compound	symmetry	method	remark	formation energy [eV per atom]
LaLuP2	P4/mmm, #123	mBEEF	-	-1.62
At6H3LaSc2	Cm, #8	r2SCAN+D3(BJ)	-	-1.24
A15 SbTa3	-	PET-MAD-S 1.6 (machine-learned potential)	-	-0.17
Cu2GaMn	P4/mmm, #123	DFT-HSE06	not the ground state; doubtful: it relaxed to a cell whose proportions differ from the given one's by over 8%	-0.10
CrPt5	P-62m, #189	DFT-PBEsol	not the ground state	-0.08
Mo2P3	P-6m2	DFT-r2SCAN	-	-0.61
GeNi2SbY	I4mm, #107	DFT-PBEsol	-	-0.67
Sr2Ag4Ga2SnSi	C2	optPBE-vdW	-	-0.29
As4B3Sc	P-4m2, #115	PET-MAD-S 1.6 (machine-learned potential)	-	-0.12
K2ScSbTe4	P2/m	optB86b-vdW	-	-0.92
AgAlF6In2	Fm-3m, #225	MS2	doubtful: it includes the strain energy of another functional's geometry	-2.10
Br3Cl3CsIn2Y	P1, #1	DFT-HSE06	-	-1.69
Ba2H6Ru	Fm-3m, #225	PET-OMat-S (machine-learned potential)	-	-0.56
Sr4SbBr5	C2/m	DFT (LDA)	doubtful: it includes the strain energy of another functional's geometry	-2.09
HfSnPtSe6	R3	PET-OMat-S+D3(BJ) (machine-learned potential)	-	-0.64
Pd2GaAl2	P-3m1	DFT-PBEsol	-	-0.71
Cs2Te4TiZn	I-42m, #121	r2SCAN+SOC	-	-0.95
ZnGa4As4S	R3m	PET-OMat-S (machine-learned potential)	-	-0.41
Ir5Pt	P4/mmm, #123	SevenNet-l3i5 (machine-learned potential)	-	0.01
VFeP	P63/mmc	DFT-PBEsol	-	-0.59
MgBe2ZnSe2S2	P2	DFT-r2SCAN	-	-1.09
Al3AsIn3N5	P3m1, #156	PET-OMAD-S (machine-learned potential)	-	-0.52
Ca3GaHg2	P4/mmm, #123	DFT-HSE06	-	-0.52
BiIrLaO6	P312, #149	DFT-r2SCAN	-	-1.75